DFT results

## Ca$_6$InN$_5$ in P6$_3$/mcm, No. 193
DFT (r2SCAN) results
CBM effective mass: 0.40 m0

## Co$_7$Ru in Fm$\bar{3}$m, No. 225
DFT (r2SCAN) results
formation energy per atom: 0.1 eV atom⁻¹

## LaVSe$_4$ in P$\bar{1}$, No. 2
r²SCAN+rVV10 results
energy above hull (E$_{hull}$): 137 meV per atom
cohesion energy: 4.64 eV atom⁻¹
theoretical density: 4.83 g cm⁻³

## MgNbOsGa in F$\bar{4}$3m, No. 216
DFT (r2SCAN) results
calculated minimum direct energy gap: 1.10 eV
calculated SOC-corrected band gap: 0.53 eV

## Ag$_2$Sc$_2$NpSe$_6$ in C2/m, No. 12
r²SCAN+rVV10 results
net spin moment: 0.0 μB/atom

## NiSnSe$_4$ in Imma, No. 74
DFT (r2SCAN) results
plasma frequency: 0.96 eV
√⟨v_F²⟩: 2.04 ×10⁵ m/s
ρ·λ: 122 ×10⁻¹⁶ Ω m²
lowest plasma frequency ω$_p$: 0.67 eV
maximum Drude plasma frequency: 1.31 eV
resistivity–mean free path product along the best axis: 63.9 ×10⁻¹⁶ Ω m²

## Mg$_{12}$Pd$_6$Ga in R$\bar{3}$, No. 148
DFT (r2SCAN) results
⟨V$_{Bader}$⟩(Mg): 7.6 Å^3
⟨V$_{Bader}$⟩(Pd): 37.1 Å^3
⟨V$_{Bader}$⟩(Ga): 27.1 Å^3

## Rb$_2$NaInP$_2$ in Ibam, No. 72
r²SCAN+rVV10 results
c-axis electron effective mass: 0.18 m0
electron effective mass along the a axis: 0.20 m0
b-axis electron effective mass: 0.20 m0